When Al₆Eu₂Ge₆La (space group P-31m) is calculated with DFT (PBEsol), the average DOS within approximately ±0.4 eV of the Fermi level is 0.980 states/eV per atom, the spin polarization near the Fermi level is 78.99 %, the max. atomic spin moment ms is 6.527 μB and the EuAl₂Ge₂–LaAl₂Ge₂ mixing energy (P-3m1 endmembers as reference) is -3.393 meV/atom. When the Ni_Pd defect in Al₃BaPd₂ (space group P6/mmm) (sublattice concentration 1/12) is calculated with HSE06 hybrid DFT, the average DOS within approximately ±0.4 eV of the Fermi level is 0.536 states/eV per atom. We ran SCAN on BaMoO₆W (space group P312) and found that its average DOS within approximately ±0.4 eV of the Fermi level is 0.259 states/eV per atom, its spin polarization near the Fermi level is 99.43 % and its max. atomic spin moment ms is 1.572 μB. When Ta substituting for Zr (site 2 of 3) in Zr2S3 (space group P-31c) (1 in 16) is calculated with GAM, the average DOS within approximately ±0.4 eV of the Fermi level is 0.473 states/eV per atom.